[DFT-PBE] Ti2SnN3Br (P4/mmm), neutral N vacancy (6-fold site), 28-atom cell: density of states N(E) averaged over approximately E_F ± 0.4 eV = 0.475 states/eV per atom